Computed values

Crystal, Symmetry, System, Functional, off-center displacement of Er [angstrom]
3C-silicon carbide, -, "C-site Er, charge state +3, Er relaxed off-center, resembling an interstitial–vacancy pair", r2SCAN, 1.01
rutile SnO2, P42/mnm, "Er on Sn's site, charge -1", r2SCAN, 0.00